Simulation summary

| crystal | case | theory | result |
|---|---|---|---|
| rearranged form of bare β-Si3N4(0001) | recoil ejection of N from the surface, kick 25° from the outward normal at a random open azimuth to the N atom, which has 2 N-Si bonds to the surface and is outermost, 1.50 nm² cell at 0 K, one trajectory after a recoil of 9.981 eV | r2SCAN molecular dynamics | normal kinetic energy of the N atom at 5.5 fs 6.65 eV; normal kinetic energy of the N atom at 10.93 fs 3.77 eV; normal kinetic energy of the N atom at 19.22 fs 1.77 eV; normal kinetic energy of the N atom at 32.82 fs 0.68 eV; normal kinetic energy of the N atom at 53.47 fs 0.22 eV |
| (10-10) face of AlN with no adsorbed species | recoil ejection of N from the surface, single trajectory, topmost N bonded to 3 Al atoms of the slab and given 11.28 eV of kinetic energy along the outward normal, 0.93 nm² supercell, T = 0 K | r2SCAN molecular dynamics | normal kinetic energy of the N atom at 51.02 fs 1.32 eV; normal kinetic energy of the N atom at 61.87 fs 1.08 eV; normal kinetic energy of the N atom at 75.2 fs 0.93 eV |